When La3O3Se (R-3) is calculated with HSE06, the calculated bandgap is 0.71 eV.
When alpha-Na2UO4 is calculated with an optimally tuned hybrid with spin-orbit coupling, the calculated bandgap is 4.37 eV.
We ran DD-r2SCANH with spin-orbit coupling on strontium oxide (SrO2) (Immm) and found that its calculated bandgap is 6.21 eV.
We ran r²SCAN on Ca3VN3 (Cmcm) and found that its calculated bandgap is 1.06 eV.
When magnesium indium aluminum sulfide (MgInAlS4) (I-4) is calculated with evGW0, the calculated bandgap is 4.56 eV.
When RhP2 (P21/c) is measured, the optical gap is 1.0 eV (300 K, direct, approximate). We ran HSE06 on arsenopyrite-type RhP2 (P21/c) and found that its calculated bandgap is 0.92 eV.
We ran an optimally tuned hybrid with spin-orbit coupling on Li3SbS4 (Pmn21) and found that its calculated bandgap is 4.31 eV.
When tantalum platinum selenide (Ta2Pt3Se8) (Pbam) is calculated with HSE06, the calculated bandgap is 1.17 eV.
When intermetallic Y4Ni3Rh (Pmm2) is calculated with r²SCAN, the calculated bandgap is 0.00 eV.
When La2ZrO5 (Pnma) is calculated with DD-r2SCANH with spin-orbit coupling, the calculated bandgap is 4.74 eV.
Experimentally, Ga8O5(BO4)(BO3)3 (C2/m) has a band gap of 4.46 eV (powder, hydrothermal synthesis). When Ga8O5(BO4)(BO3)3 (Cm) is calculated with DD-r2SCANH with spin-orbit coupling, the calculated bandgap is 6.76 eV.
We ran HSE06 on PbTa2O6 (C2/c) and found that its calculated bandgap is 4.47 eV.
We ran HSE06 on BaSr2(PO4)2 (R-3m) and found that its calculated bandgap is 7.33 eV.
We ran r²SCAN on Ca2NiRhSn2 (Pmc21) and found that its calculated bandgap is 0.00 eV.
We ran DD-r2SCANH on Mg2(BO3)F (Pnma) and found that its calculated bandgap is 9.09 eV.
When Bi2OTe2 (P4/nmm) is calculated with G0W0 with spin-orbit coupling, the calculated bandgap is 0.53 eV.
We ran HSE06 on mercury cadmium oxide (HgCd5O6) (C2/m) and found that its calculated bandgap is 0.27 eV.
When strontium phosphide (SrP3) (C2/m) is calculated with r2SCAN+rVV10, the calculated bandgap is 0.52 eV.
When Ca3Ga2N4 (I41/acd) is calculated with HSE06, the calculated bandgap is 2.79 eV.
When strontium indium oxide (Sr2In2O5) (Pbcm) is calculated with HSE06, the calculated bandgap is 3.15 eV.
We ran HSE06 on In2TeS5 (P1) and found that its calculated bandgap is 2.59 eV.
When Be2TeSe (P-4m2) is calculated with HSE06, the calculated bandgap is 2.60 eV.
When BiCrO4 (I41/amd) is calculated with HSE06, the calculated bandgap is 1.40 eV.
We ran HSE06 on Sr2TeF2 (I4/mmm) and found that its calculated bandgap is 3.11 eV.
When Ca2LaTaO6 (Pc) is calculated with HSE06, the calculated bandgap is 5.79 eV.
We ran DD-RSH-CAM with spin-orbit coupling on hafnium zirconium oxide (HfZrO4) (P21/c) and found that its calculated bandgap is 6.54 eV.
We ran HSE06 on barium strontium magnesium phosphide (BaSrMgP2) (Cmc21) and found that its calculated bandgap is 1.80 eV.
We ran HSE06 on pyrite-type ZnSe2 (Pa-3) and found that its calculated bandgap is 1.67 eV.
We ran HSE06 on TlY2CuSe4 (Cmcm) and found that its calculated bandgap is 1.59 eV.
When MoTe4Br (P-1) is calculated with HSE06, the calculated bandgap is 1.32 eV.
We ran HSE06 on cubic SrZrO3 (Pm-3m) and found that its calculated bandgap is 4.87 eV.
We ran DD-r2SCANH with spin-orbit coupling on Zn2GaO2N (Cmc21) and found that its calculated bandgap is 3.30 eV.